DFT (PBE) gives L10 NiPd (space group P4/mmm) a magnetization M of 0.55 μB per atom.
DFT (PBE) gives the (10-10) face of cinnabar-type HgTe (6.8 Å film) an avg. NN distance r_NN of 2.756 Å, a film thickness (nucleus to nucleus) of 4.479 Å and a minimum distance between any two atoms of 2.689 Å.
PBE+D3(BJ) predicts that TaMoS4 (space group P-6m2) has a C33 of 66.50 GPa and a C44 of 13.40 GPa.
SevenNet-0 (machine-learned potential) predicts that In2AlP2Sb (space group I4mm) has an E_f of -0.07 eV atom⁻¹.
r2SCAN meta-GGA predicts that the (110) face of CaHF (space group F-43m) (11.5 Å film) has an electron affinity (EA) of 0.53 eV.
r2SCAN meta-GGA predicts that the (11-20) face of Al2CO (space group P-6m2) (3.5 Å film) has an electron affinity (EA) of 3.13 eV.
DFT (PBE) predicts that a (110)-cut slab of LaC2 (about 14 Å thick, with Sr for the outermost La) has an average DOS within approximately ±0.2 eV of the Fermi level of 0.234 states/eV per atom.
DFT (PBEsol) predicts that a gallium-on-zinc substitution (Ga_Zn) in ordered Mg0.75Zn0.25O (space group P2/m) (1 in 4) (remark: doubtful: it includes the strain energy of another functional's geometry) has a substitution energy E_sub of 1.24 eV.
rev-vdW-DF2 predicts that a sheet of NbSeTe (space group P63mc) (3 layers) (remark: doubtful) has an electron work function of 5.42 eV.
PBE+D3(BJ) predicts that Cl substituting for Se (site 2 of 3) in Ga4TeSe3 (space group P3m1) (16.7% Cl) has a calculated HOMO-LUMO energy gap ΔE_HL of 0.000 eV.
DFT (PBEsol) gives the (110) face of Fe2CoNi (space group P4/mmm) (8.1 Å film) an avg. NN distance r_NN of 2.375 Å, a film thickness (nucleus to nucleus) of 6.279 Å and a minimum distance between any two atoms of 2.351 Å.
DFT (PBEsol) predicts that the (110) face of ordered In0.5Al0.5N (space group I-42d) (10.0 Å film) has an IP of 5.39 eV.
PET-MAD-S 1.6+D3(BJ) (machine-learned potential) gives beta-AlGaO3 an average volume per atom of 9.3 Å³ per atom.
DFT (PBE) predicts that BaCaGa4P4 (space group P-3m1) has a C33 of 118.1 GPa and a C44 of 42.52 GPa.
DFT (PBEsol) predicts that Ga substituting for Fe in B2 CoFe (space group Pm-3m) (1 in 16) has an average DOS within approximately ±0.4 eV of the Fermi level of 0.681 states/eV per atom, a DOS spin polarization near E_F of -49.35 %, a net spin magnetization integrated over the cell of 67.92 μB and a highest spin moment of any atom of 2.752 μB.
MACE-MPA-0 (machine-learned potential) gives the (010) face of ordered W0.75Mo0.25Si2 (space group Cmmm) (11.7 Å film) a surface energy of 2.24 J/m^2.
DFT-LDA predicts that a nanosheet of 3R-NbSe2 (space group R3m) (4 layers) (remark: doubtful: the k-mesh, or the interpolation on it, may be too coarse) has an average DOS within approximately ±0.2 eV of the Fermi level of 0.882 states/eV per atom.
HSE06@PBE predicts that the (010) face of CdAs (space group Pbca) (11.7 Å film) has an IP of 4.94 eV.
DFT (PBEsol) gives CoCu (space group P-6m2) a magnetization M of 0.77 μB per atom.
DFT-LDA predicts that B2 IrAl (space group Pm-3m) (remark: doubtful) has an average DOS within approximately ±0.2 eV of the Fermi level of 0.254 states/eV per atom.
PET-OMat-S+D3(BJ) (machine-learned potential) gives the (010) surface of Ga3AlS6 (space group Cm) (5.5 Å film) (remark: doubtful: the cells may differ in a second way, such as a distortion that only some of them made, so their differences needn't come from the stated change) a surface energy of 0.44 J/m^2.
rSCAN gives a neutral germanium antisite on the tin site (Ge_Sn) in ordered Sn0.5Ge0.5O2 (space group Cmmm) (24-atom cell, from the pure elements) (remark: doubtful: it includes the strain energy of another functional's geometry) a formation enthalpy of 0.53 eV.
r²SCAN+D3(BJ) predicts that a nanosheet of AlCl3 (space group C2/m) (3 layers) has an electron affinity (EA) of 2.18 eV.
MACE-MPA-0 (machine-learned potential) gives the (100) surface of HfVO4 (space group Cmmm) (13.1 Å film) a surface energy of 0.35 J/m^2.